Simulation summary

With HSE06, we obtain for Al$_2$Ga$_3$N$_3$Sb$_2$ (Cm, No. 8) a calculated band gap of 0.00 eV.